Calculated properties

* Al<sub>5</sub>As<sub>2</sub>BiSe<sub>3</sub> (space group #25): DFT-LDA formation energy per atom -0.5 eV per atom
* K<sub>2</sub>PtSSe (space group #15): DFT (r2SCAN) formation energy per atom -1.1 eV per atom
* AlGa<sub>2</sub>O<sub>6</sub>Sc (space group #12): hybrid DFT (HSE06) mass density 5.028 g/cm³, average nearest-neighbour interatomic distance 1.851 angstrom, lattice constant a 9.068 angstrom, b-axis length 5.351 angstrom, c 4.865 angstrom, angle β between the conventional lattice vectors a and c 120.7 °
* Ga2Al2BiSb3 (space group C2): hybrid DFT (HSE06) (remark: doubtful: it includes the strain energy of another functional's geometry) formation energy referenced to the I-42d phases of GaAlBi<sub>2</sub> and GaAlSb<sub>2</sub> 3.960 meV/atom
* H<sub>2</sub>Li<sub>2</sub>OS (space group #31): hybrid DFT (HSE06) mass density 1.594 g/cm³, average nearest-neighbour interatomic distance 1.434 angstrom, lattice constant a 5.507 angstrom, b-axis length 4.724 angstrom, c 5.122 angstrom, average O nearest-neighbor distance 0.964 angstrom
* GaIr<sub>3</sub>V<sub>2</sub> (space group #123): optB88-vdW electronic DOS in a window of about ±0.2 eV centered on the Fermi energy 0.809 states/eV per atom
* AgLaSSe<sub>2</sub>Sr (space group #63): DFT (PBEsol) hole effective mass (harmonic mean over directions) 0.519 m_e, G<sub>VRH</sub> 24.24 GPa, VRH-averaged elastic modulus E 62.70 GPa, Voigt-Reuss-Hill Poisson ratio ν<sub>VRH</sub> 0.293, aggregate compressional wave velocity V<sub>P</sub> 3.797 km/s
* Ca<sub>2</sub>GaNiPt (space group #44), P = 3 GPa: MACE-MPA-0 (machine-learned potential) frequency of the lowest Γ-point optical mode (negative values denote imaginary frequencies) 92.20 cm⁻¹
* BrCl<sub>3</sub>Fr<sub>6</sub>H<sub>2</sub> (space group #8), (100) biaxial strain, ε = -3%: DFT (r2SCAN) computed E<sub>g</sub> (direct) 3.068 eV
* BaK<sub>2</sub>Mo<sub>2</sub>O<sub>8</sub> (space group #166), -2% [1-100] uniaxial strain: MACE-MPA-0+D3(BJ) (machine-learned potential) cell volume per atom 18 Å³ per atom
* AuNiZn<sub>4</sub> (space group #123), constrained to the Pt<sub>4</sub>NiAu lattice: DFT-LDA electronic DOS in a window of about ±0.2 eV centered on the Fermi energy 0.372 states/eV per atom
* ordered Cd<sub>0.25</sub>Hg<sub>0.75</sub>O (space group #6), (010) biaxial strain, ε = +1%: r²SCAN+D3(BJ) longest O–neighbour distance in the first coordination sphere 2.157 angstrom, strain perpendicular to the (010) plane -1.187 %
* Al<sub>3</sub>V<sub>2</sub> (space group #12): DFT (PBEsol) frequency of the lowest Γ-point optical mode (negative values denote imaginary frequencies) 190.9 cm⁻¹, electron-phonon coupling parameter 0.216, mean free path l<sub>e</sub> of conduction electrons at 300 K 10.79 nm
* LaCoZn (space group P-6m2), on the lattice of LaIrZn: DFT (r2SCAN) (remark: doubtful: the cells may be in different spin or electronic states, so their differences needn't come from the stated change) net magnetic moment μ 0.4 μ_B/atom
* Cu<sub>4</sub>LaSi<sub>4</sub>Sr (space group #65): DFT-LDA cell volume per atom 16 Å³ per atom
* Cd<sub>4</sub>STe<sub>5</sub>Zn<sub>2</sub> (space group #156): Stillinger-Weber (force field) C<sub>44</sub> 19.59 GPa, Voigt-Reuss-Hill Poisson ratio ν<sub>VRH</sub> 0.309, aggregate compressional wave velocity V<sub>P</sub> 3.687 km/s, transverse wave speed c<sub>T</sub> in a polycrystalline solid 1.938 km/s, elastic Debye temperature θ<sub>D</sub> 207.2 K